## thulium copper telluride TmCuTe2 (P3m1)
r²SCAN+rVV10 results
formation energy per atom: -1.01 eV per atom

## Co5CdIn10 intermetallic (P2/m)
r2SCAN results
formation energy per atom: 0.04 eV per atom

## Ba2LaGaO5 (P21/c)
r2SCAN results
formation energy per atom: -2.95 eV per atom

## barium lead fluoride BaPbF6 (R-3)
r2SCAN results
formation energy per atom: -2.96 eV per atom

## GeRbSbSnTe (P42)
HSE06 results
formation energy per atom: -0.31 eV per atom

## HLaTe (P-6m2)
r2SCAN results
formation energy per atom: -1.49 eV per atom

## LaIr2CdBi2 intermetallic (P-4m2)
PBEsol results
formation energy per atom: -0.20 eV per atom

## Au2Zn3 intermetallic (I4/mmm)
r2SCAN results
formation energy per atom: -0.20 eV per atom

## Be2Ga4O14SiSn2 (P1)
HSE06 results
formation energy per atom: -2.14 eV per atom

## As2Ge3Te6 (R3m)
rev-vdW-DF2 results
formation energy per atom: -0.06 eV per atom

## chromium oxide Cr9O14 (R32)
r²SCAN+U results
formation energy per atom: -2.30 eV per atom

## mercury tin selenide Hg2SnSe4 (P212121)
r²SCAN+rVV10 results
formation energy per atom: -0.29 eV per atom